Calculated properties

Compound	System	Theory	Remark	κ_L at 300 K with 1 × 10¹⁷ defects/cm³ [W/m-K]	Lattice thermal conductivity κ_L (300 K, 1e18 defects/cm³) [W/m-K]	k_L (300 K, defect conc. 1e19 cm⁻³) [W/m-K]	κ_L at 300 K with 1 × 10²⁰ defects/cm³ [W/m-K]
4H-silicon carbide	Mo_i, 4H phase, neutral defect, orientational average	HSE06 (partly with r²SCAN force constants) + T-matrix and Boltzmann transport	the same calculation in r2SCAN missed its lab check; from a small supercell, whose images affect the defect strongly	469	448	334	153